[DFT-HSE06] MgCuInTe3 (space group Cm), gallium substitutional on indium, 1 in 6: calculated widest gap near the Fermi level = 1.338 eV, calculated gap between filled and empty levels = 1.338 eV
[DFT-PBEsol] Ir6Zn5Ge (space group Cmmm): elastic Debye temperature = 348.3 K
[DFT-PBEsol] BaYNO (space group Pca2_1): shear modulus (Hill average) = 19.21 GPa, Young's modulus (Hill average) = 53.01 GPa, Poisson's ratio (Hill average) = 0.380, longitudinal speed of sound in a polycrystal = 4.358 km/s, transverse speed of sound in a polycrystal = 1.918 km/s
[DFT-r2SCAN] Ca6Zn5Sn (space group Immm), neutral carbon interstitial defect, 24-atom cell: density of states within about 0.4 eV of the Fermi level = 0.464 states/eV per atom
[DFT-PBEsol] PdAu3Al (space group C2/m): bulk modulus = 161 GPa
[DFT-HSE06] Li3ClI2 (space group Imm2), selenium substitutional on iodine, 1 in 10: lattice constant a = 4.177 Å, lattice constant b = 12.96 Å, lattice constant c = 6.153 Å, mean distance from the doped site to its 4 nearest neighbours = 2.606 Å, change in volume per atom = -1.925 %
[PET-MAD-S 1.6 (machine-learned potential)] Cd2Ge2P3As (space group C2): shear modulus (Hill average) = 33.24 GPa, Young's modulus (Hill average) = 85.74 GPa, highest zone-centre vibration of the computed cell = 365.2 cm⁻¹, Poisson's ratio (Hill average) = 0.290, longitudinal speed of sound in a polycrystal = 4.822 km/s, transverse speed of sound in a polycrystal = 2.625 km/s
[v2-sregTM] MnGaSn (space group I4/mmm), (001) surface, 6.1 Å film: work function = 4.71 eV